CaTaN2 (R-3m)
functional: r²SCAN, harmonic
lowest optical phonon at Γ (negative if imaginary) by r2SCAN: 162 cm⁻¹
highest phonon at Γ without the LO shift by r2SCAN: 631 cm⁻¹
lowest phonon among the waves that double the cell (negative if imaginary) by r2SCAN: 74 cm⁻¹
most imaginary phonon (negative, or 0 if there is none) by r2SCAN: 0 cm⁻¹
top of the phonon spectrum by r2SCAN: 631 cm⁻¹
mean phonon frequency by r2SCAN: 336 cm⁻¹

K2MoO4 (100) (C2/m)
functional: r²SCAN
surface energy: 0.3 J/m2

moganite (SiO2), element: O
functional: r²SCAN, harmonic
root-mean-square displacement of O along one axis at 298 K by r2SCAN: 0.106 Å

YMn8Fe4 (Cm)
functional: r²SCAN
net magnetic moment: 0.1 μB/atom